OH-terminated amorphous HfO₂ (6.7 OH nm⁻²), reaction O-H* + HfCp(NMe2)3 → O-Hf(C5H5)(NMe2)2* + HNMe2 (HfCp(NMe2)3 = (cyclopentadienyl)tris(dimethylamido)hafnium) at a full inhibitor layer of octylphosphonic acid (bound by OctPO3H2 + OH* → PC8H17O3* + H* + H2O; 5.0 per nm²), less one molecule per cell,, 1.19 nm² slab cell, gas phase at 10 Pa by transition-state theory on r²SCAN+rVV10 (remark: not checked against measurements; from a constrained structure, not a true saddle; one patch of a glass that a learned potential made; the final products' energy is unknown; the reference layer relaxed to a lower form; with estimated vibrations) → log₁₀ of the net reaction rate per surface site (s⁻¹) at 150 °C, side reactions ignored -87.5, log₁₀ of the net reaction rate per surface site (s⁻¹) at 250 °C, side reactions ignored -72.2, log₁₀ of the net reaction rate per surface site (s⁻¹) at 350 °C, side reactions ignored -61.7
bare Ru(10-10), reaction [C6H5N]H* + Hf(NMe2)4 → [C6H5N]Hf(NMe2)3* + HNMe2 (Hf(NMe2)4 = tetrakis(dimethylamido)hafnium) at a full inhibitor layer of aniline (bound by aniline → C6H6N* + ½ H2; 3.3 per nm²), 0.92 nm² cell, gas at 10 Pa by transition-state theory on rev-vdW-DF2//r²SCAN+rVV10 (remark: not checked against measurements; its electronic state is in doubt; r2SCAN+rVV10's magnetism here may be an artefact; with estimated vibrations) → base-10 logarithm of the reverse rate coefficient in s⁻¹ at 250 °C 7.7, log10 of the fraction of impinging molecules that react at 250 °C -17.1